First-principles data

According to r²SCAN with HSE06's opening, amorphous SiO2/largely crystalline HfO2 with an oxide layer of Th, at 10.9×10¹⁴ cations/cm² (remark: a learned potential made the glass; this method failed its lab check) has a theoretical slab band gap of 4.977 eV.
At the r²SCAN with HSE06's opening level, amorphous SiO2/largely crystalline HfO2 with an oxide layer of 50% Ra and 50% Zr, at 10.9×10¹⁴ cations/cm² (remark: a learned potential made the glass; this method failed its lab check) shows a theoretical slab band gap of 4.644 eV.